{"compound": "monoclinic S6SnZr2", "space_group": "C2/m", "system": "on the lattice of Zr2TiS6", "method": "r2SCAN+rVV10", "lowest Γ-point phonon frequency excluding acoustic modes (imaginary reported as negative) [1/cm]": 57.35}
{"compound": "BaPd2Zn", "space_group": "R-3m", "method": "hybrid DFT (HSE06)", "cell volume per atom [Å³ per atom]": 23.8}
{"compound": "tetragonal NiPt2Ru3", "space_group": "P4/mmm", "system": "-0.75% biaxial strain in the (100) plane", "method": "optB86b-vdW", "N(E) within ~0.2 eV of EF [states/eV per atom]": 1.315, "strain-induced change in total energy [meV/atom]": 2.602, "avg. in-plane stress (+ = tension) [GPa]": -3.847}
{"compound": "tetragonal Ag2BeGeSe4", "space_group": "I-4", "method": "DFT (PBEsol)", "lowest Γ-point phonon frequency excluding acoustic modes (imaginary reported as negative) [1/cm]": 24.33}